DFT results

Q: What does WC give for a Sn atom occupying an Al lattice site (Sn_Al) (site 2 of 5) in RuPt2Ni2Al5 in P4mm (dopant: Sn, 20%)?
A: The average DOS within approximately ±0.4 eV of the Fermi level is 0.409 states/eV per atom.

Task: estimate the r2SCAN result for the Ba2Hf3O8(110) surface in C2/m (slab thickness = 11.4 Å).
Answer: conduction band minimum below the vacuum level 1.1 eV

Q: What does PBEsol give for the neutral In vacancy (V_In) (next to 3 In and 2 Zn) in BaZnIn6 in P4/mmm (32-atom host supercell, chemical potentials taken from the elemental phases)?
A: The defect formation enthalpy ΔHf is 0.5 eV.

Task: estimate the r2SCAN+rVV10 result for the BaGeOsO6(11-20) surface in P312 (slab thickness = 7.7 Å).
Answer: conduction band minimum below the vacuum level 4.8 eV

Q: What does mBEEF give for Zr3Ti3Ge2P in P-62m?
A: The formation enthalpy is -1.0 eV per atom.

Task: estimate the mBEEF result for the LaNi2Zn5(010) surface in Immm (slab thickness = 10.8 Å) (remark: doubtful: it includes the strain energy of another functional's geometry).
Answer: surface energy 1.1 J/m2

Q: What does PBEsol give for the neutral Al vacancy (V_Al) in TiNbAl2 in P4/mmm (32-atom host supercell, chemical potentials taken from the elemental phases)?
A: The defect formation enthalpy ΔHf is 2.8 eV.

Q: What does PET-OMAD-S (machine-learned potential) give for Sc2SbS in Pmmn?
A: The cell volume per atom is 21 A^3/atom.

Q: What does r2SCAN+D3(BJ) give for the neutral K vacancy (V_K) in RbKSe5 in Cm (28-atom host supercell, chemical potentials taken from the elemental phases)?
A: The defect formation enthalpy ΔHf is 3.2 eV.

Task: estimate the r2SCAN result for the neutral Sb vacancy (V_Sb) in Ni2AuInSb in P3m1 (45-atom simulation cell).
Answer: mean radial shift ⟨Δr⟩ of the defect's first neighbours (negative if inward) -0.025 Å and maximum host-atom displacement 0.171 Å

Task: estimate the r2SCAN result for the Sc6SiS5(010) surface in C2/m (slab thickness = 16.5 Å).
Answer: calculated electronic band gap 0.0 eV

Task: estimate the r2SCAN result for the (010) surface of Sn2Se3 in Pnma (8.0 Å film).
Answer: average distance from each atom to its closest neighbor 2.573 Å, slab thickness between the outermost nuclei 7.883 Å and minimum distance between any two atoms 2.495 Å

Q: What does vdW-DF-C09 give for Hf2Ni2Zn3 in C2/m (remark: doubtful: it includes the strain energy of another functional's geometry)?
A: The formation enthalpy is -0.4 eV per atom.

Task: estimate the LDA result for the Ta8Rh(110) surface in I4/mmm (slab thickness = 13.6 Å).
Answer: electron work function 4.6 eV

Task: estimate the LDA result for a Te atom occupying a Sn lattice site (Te_Sn) in 4H-SnS2 (substituted fraction x = 1/18).
Answer: ΔE_sub 1.5 eV

Q: What does r2SCAN give for the Sc2InSe(11-20) surface in P6_3/mmc (slab thickness = 3.6 Å)?
A: The electron work function is 3.7 eV.

Q: What does TM give for the neutral As vacancy (V_As) in Sc4SiAsS2 in P2/m (32-atom host supercell, chemical potentials taken from the elemental phases) (remark: doubtful: it includes the strain energy of another functional's geometry)?
A: The defect formation enthalpy ΔHf is 3.4 eV.

Task: estimate the PBEsol result for Pb7SSe4Te2 in C2/m.
Answer: calculated largest gap near EF 0.307 eV and calculated gap between the highest occupied and lowest unoccupied levels 0.307 eV

Task: estimate the r2SCAN+SOC result for Ti2TaGe in P4/mmm.
Answer: average DOS within approximately ±0.4 eV of the Fermi level 0.773 states/eV per atom

Q: What does HSE06 give for a Cd atom occupying a Zn lattice site (Cd_Zn) in wurtzite-stannite Ag2ZnGeS4 (substituted fraction x = 1/4)?
A: The calculated largest gap near EF is 1.870 eV and the calculated gap between the highest occupied and lowest unoccupied levels is 1.870 eV.
As measured, undoped Ag2ZnGeS4 (tetragonal, I-42m) has a band gap of 2.5 eV.

Q: What does HISS give for a Hf atom occupying an Y lattice site (Hf_Y) in a sheet of Y2CI2 (substituted fraction x = 1/14) (remark: doubtful)?
A: The cell spin magnetic moment is 0.500 μB and the highest spin moment of any atom is 0.021 μB.

Task: estimate the r2SCAN result for NpPd3 in P6_3/mmc.
Answer: average DOS within approximately ±0.4 eV of the Fermi level 1.860 states/eV per atom, spin polarization near EF 93.40 % and highest spin moment of any atom 3.530 μB
As measured, NpPd3 (phase not stated) has an ordered moment of 2 μB (for Np).

Task: estimate the LDA result for the Mg2Pd(100) surface in I4/mcm (slab thickness = 6.3 Å).
Answer: calculated electronic band gap 0.0 eV

Q: What does HSE06 give for a Ge atom occupying an In lattice site (Ge_In) (next to 2 As and 2 P) in In3PAsSb in P-4m2 (substituted fraction x = 1/12) (remark: doubtful: it includes the strain energy of another functional's geometry)?
A: The ΔE_sub is 1.5 eV.